Calculated properties

In3GaAl2As6 in Pm was studied in r2SCAN, where its lattice constant a equals 7.221 Å, its lattice constant b equals 4.159 Å and its lattice constant c equals 10.18 Å.

A Ga_Al center in Heusler AlPd2Sc in Fm-3m (1/8 substitution) was studied in PBEsol, where its substitution energy equals 0.27 eV.

orthorhombic Pd3Fr2Te4 in Fmmm was studied in r2SCAN, where its lattice constant a equals 6.995 Å, its lattice constant b equals 12.04 Å and its lattice constant c equals 15.17 Å.

Within r2SCAN, a neutral In_i center in tetragonal ordered In0.75Ga0.25P in I-42m (32-atom supercell, referenced to the pure elements) is found to have a formation energy of 3.89 eV.

Within PBEsol, rhombohedral Ga4HgAs4S in R3m is found to have a formation energy of -0.30 eV per atom.

monoclinic Cu4Pd in C2/m was studied in HSE06, where its density of states within about 0.2 eV of the Fermi level equals 0.243 states/eV per atom.

Within HSE06, the (110) surface of Sc2SbTe in P4/mmm (8.7 Å film) (remark: doubtful) is found to have a density of states within about 0.2 eV of the Fermi level of 0.373 states/eV per atom.

An As_Si center (next to 4 Co and 6 Si) in rhombohedral CoRuMoSi3 in R3m (1/18 substitution) was studied in BEEF-vdW, where its density of states within about 0.4 eV of the Fermi level equals 0.371 states/eV per atom.

Within HISS, monoclinic ordered Sn0.5Ge0.5Se0.5Te0.5 in Pm is found to have a calculated widest gap near the Fermi level of 0.317 eV and a calculated gap between filled and empty levels of 0.317 eV.

Within r2SCAN, tetragonal NiCo2Fe2(100) in I4mm (6.1 Å thick) is found to have a work function of 4.25 eV.

Within BEEF-vdW, Li substituting for Ni (site 3 of 4) in Ti2Co3Ni4Al5 in P4mm (12.5% Li) is found to have a density of states within about 0.4 eV of the Fermi level of 0.723 states/eV per atom.

Within r2SCAN, a Te_As center (site 2 of 4) in monoclinic In6NPAs4 in Pm (1/8 substitution) is found to have a lattice constant a of 5.873 Å, a lattice constant b of 4.204 Å, a lattice constant c of 12.72 Å, a mean distance from the doped site to its 4 nearest neighbours of 2.892 Å and a change in volume per atom of 2.813 %.

Within r2SCAN+D3(BJ)-ATM, trigonal Al3BN2P2 in P3m1 is found to have a volume of 13.0 Å³ per atom.

Within PBEsol, a neutral As-on-Al antisite (site 3 of 6) in GaAl6PAs6 in R3m (42-atom cell, from the pure elements) is found to have a formation energy of 2.25 eV.

A Zn_Ga center in tetragonal GaRhRuTa in I-4m2 (1/8 substitution) was studied in r2SCAN+SOC, where its substitution energy equals 0.28 eV.

Within mTASK, hexagonal AlZrMg(10-10) in P-62m (6.8 Å thick) is found to have a calculated band gap of 0.00 eV.

Within PBEsol+DMFT, an Os_Fe center in tetragonal PdPtFe2Si2 in P4mm (1/8 substitution) is found to have a largest lasting moment of a d shell in the paramagnet of 1.727 μB and a largest instantaneous moment of a d shell of 2.242 μB.

Within HISS+SOC, trigonal Mo2ZrSiC4(11-20) in P3m1 (8.5 Å thick) is found to have a work function of 3.95 eV.

tetragonal Pd9Ti2Y in P4/mmm was studied in HISS, where its density of states within about 0.4 eV of the Fermi level equals 0.139 states/eV per atom.

Within PBEsol, monoclinic ordered InP0.5As0.5(010) in Cm (10.6 Å thick) is found to have a surface energy of 0.61 J/m².

Within PBEsol, orthorhombic Ni3Fe2Mn2 in Imm2 (remark: doubtful) is found to have a density of 9.128 g/cm³, a mean distance to the nearest neighbour of 2.396 Å, a lattice constant a of 2.432 Å, a lattice constant b of 3.485 Å, a lattice constant c of 17.07 Å and a mean distance from Ni to its 11 nearest neighbours of 2.454 Å.

Within PET-MAD-S 1.6 (machine-learned potential), trigonal Cd2SrAs2 in P-3m1 is found to have a volume of 25.8 Å³ per atom.

Within PBEsol, the (101) surface of CaY4Pt5 in P4/mmm (10.2 Å film) is found to have a density of states within about 0.2 eV of the Fermi level of 0.559 states/eV per atom.

Within PET-OMAD-S+D3(BJ) (machine-learned potential), trigonal Al2Si2P3Br3 in P31m is found to have a volume of 23.7 Å³ per atom.